β-Ga$_2$O$_3$ (C2/m) with substitutional Mo_Ga at a concentration of 1.6×10²¹ cm⁻³ (4.17% of Ga sites), uncharged dopants in a regular array, each next to 6 oxygen atoms, r2SCAN lattice as before doping, SOC ignored; r2SCAN (remark: not checked against measurements); molybdenum character of the conduction band edge 1.4 %; E$_c$(minority spin) − E$_c$(majority spin) 0.021 eV